tetragonal HfSiO₄ (I4₁/amd, tetragonal), Sn_Hf, charge +1, spin 1/2, about C1 symmetry, nucleus: Si with 4 O at 1.60 to 1.66 Å, 1.66 Å from the atom with the most spin by r2SCAN on HSE06 geometries => net unpaired spin inside the atomic Voronoi polyhedron -0.008 electrons